| Formula | Space group | Case | Functional | Remark | Result |
|---|---|---|---|---|---|
| ZrTiSeTe3 | Pm | - | LDA | - | mean density of states in a window of roughly ±0.4 eV centred on EF 0.398 states/eV per atom |
| Sr2SnRuO6 | I4/m | N substituting for O (6-fold site), 16.7% N | LDA | - | mean density of states in a window of roughly ±0.4 eV centred on EF 0.461 states/eV per atom; spin polarization P close to the Fermi level 15.70 %; net spin magnetization integrated over the cell 0.941 μB; max. atomic spin moment ms 0.342 μB |
| ordered In0.5Ga0.5Sb | R3m | - | PBE | - | mean density of states in a window of roughly ±0.4 eV centred on EF 0.064 states/eV per atom |
| Au2InSnSb2 (gold indium tin antimonide) | R3m | neutral Sb monovacancy (10-fold site), 24-atom cell | PBE | - | mean density of states in a window of roughly ±0.4 eV centred on EF 0.436 states/eV per atom |
| Sb2AsS2 | C2/m | neutral Sb monovacancy (5-fold site), 30-atom cell | PBE+D3(BJ) | - | mean density of states in a window of roughly ±0.4 eV centred on EF 0.337 states/eV per atom |
| TaWSSe3 | P3m1 | neutral W monovacancy, 24-atom cell | LDA | - | mean density of states in a window of roughly ±0.4 eV centred on EF 0.671 states/eV per atom |
| RuRhCoAl3 intermetallic | Amm2 | - | PBEsol | - | mean density of states in a window of roughly ±0.4 eV centred on EF 0.343 states/eV per atom |
| alpha-tin(II) oxide | - | neutral Sn monovacancy, 32-atom cell | r2SCAN+rVV10 | - | mean density of states in a window of roughly ±0.4 eV centred on EF 0.104 states/eV per atom |
| BaCuZnAs2 (barium copper zinc arsenide) | I-4m2 | - | optB88-vdW | - | mean density of states in a window of roughly ±0.4 eV centred on EF 0.400 states/eV per atom |
| Sr2TiMoO6 (strontium titanium molybdenum oxide) | I4/m | - | PBEsol | - | mean density of states in a window of roughly ±0.4 eV centred on EF 0.309 states/eV per atom |
| Ti2ZrCN2 | I4/mmm | Ti-site vanadium, 1 in 10 | PBEsol | - | mean density of states in a window of roughly ±0.4 eV centred on EF 0.376 states/eV per atom |
| V2Al5 intermetallic | P4/mbm | - | PBEsol | - | mean density of states in a window of roughly ±0.4 eV centred on EF 0.602 states/eV per atom |
| SnPt2Se6 (tin platinum selenide) | P-3m1 | - | rev-vdW-DF2 | - | mean density of states in a window of roughly ±0.4 eV centred on EF 0.221 states/eV per atom |
| Si8CGe7 | Amm2 | Sb substituting for Ge (site 2 of 4), 14.3% Sb | PBE | - | mean density of states in a window of roughly ±0.4 eV centred on EF 0.155 states/eV per atom |
| Nb2Ti2C3N | I4/mmm | - | r²SCAN | - | mean density of states in a window of roughly ±0.4 eV centred on EF 0.305 states/eV per atom; excess enthalpy over a mechanical mixture of P4/mmm NbTiN2 and P4/mmm NbTiC2 -37.69 meV/atom |
| Y3InP2N2 | P4/mmm | - | r²SCAN | - | mean density of states in a window of roughly ±0.4 eV centred on EF 0.146 states/eV per atom |
| HfTiN (hafnium titanium nitride) | Cmmm | - | LDA | - | mean density of states in a window of roughly ±0.4 eV centred on EF 0.492 states/eV per atom |
| TaSiC2 | P3m1 | Nb substituting for Ta (site 1 of 2), 1 in 8 | vdW-DF-cx | - | mean density of states in a window of roughly ±0.4 eV centred on EF 0.256 states/eV per atom |
| Nb2MoSi6 (niobium molybdenum silicide) | C222 | Nb-site Ta, 25% Ta | rSCAN | - | mean density of states in a window of roughly ±0.4 eV centred on EF 0.283 states/eV per atom |
| HfTa3C4 | R-3m | neutral N interstitial, under +3% of biaxial strain in the (111) plane, 32-atom cell | r²SCAN | - | mean density of states in a window of roughly ±0.4 eV centred on EF 0.272 states/eV per atom |
| TiNiSi4 | R-3m | neutral Ni-on-Si antisite (10-fold site), 24-atom cell | LAK | - | mean density of states in a window of roughly ±0.4 eV centred on EF 0.340 states/eV per atom |
| Au2CuSn3 intermetallic | P-3m1 | Sn-site Sb (site 1 of 3), 16.7% Sb | optB88-vdW | - | mean density of states in a window of roughly ±0.4 eV centred on EF 0.395 states/eV per atom |
| Bi3Ni3S8 (bismuth nickel sulfide) | R-3m | - | PW91 | - | mean density of states in a window of roughly ±0.4 eV centred on EF 0.735 states/eV per atom |
| Si3C2 | R-3m | - | SCAN | - | mean density of states in a window of roughly ±0.4 eV centred on EF 0.120 states/eV per atom |
| FeRhGe | P-62m | - | rev-vdW-DF2 | - | mean density of states in a window of roughly ±0.4 eV centred on EF 0.890 states/eV per atom; spin polarization P close to the Fermi level -62.81 %; max. atomic spin moment ms 2.664 μB |
| dinickel boride | I4/mcm | - | r²SCAN | - | mean density of states in a window of roughly ±0.4 eV centred on EF 0.608 states/eV per atom |
| Ca2Y2CAs2 | P-6m2 | N substituting for C, 1 in 4 | PBEsol | doubtful: the average over energy may be far from the value at the Fermi level itself, and can even change the other way | mean density of states in a window of roughly ±0.4 eV centred on EF 0.179 states/eV per atom |
| Ba2CuHgS4 (barium copper mercury sulfide) | P4/mmm | S-site P (5-fold site), 1 in 16 | PBEsol | doubtful | mean density of states in a window of roughly ±0.4 eV centred on EF 0.204 states/eV per atom |
| Re2Al intermetallic | I4/mmm | Re-site Mn, 1 in 18 | LAK | - | mean density of states in a window of roughly ±0.4 eV centred on EF 0.442 states/eV per atom |
| Ta5NbC3 (tantalum niobium carbide) | P1 | - | PBEsol | - | mean density of states in a window of roughly ±0.4 eV centred on EF 0.316 states/eV per atom |
| TiTaAl6 intermetallic | P4/mmm | - | r²SCAN | - | mean density of states in a window of roughly ±0.4 eV centred on EF 0.290 states/eV per atom |
| InGa2SbBi2 | P3m1 | Ga-site Si (next to 4 Bi), 1 in 8 | r²SCAN | - | mean density of states in a window of roughly ±0.4 eV centred on EF 0.136 states/eV per atom |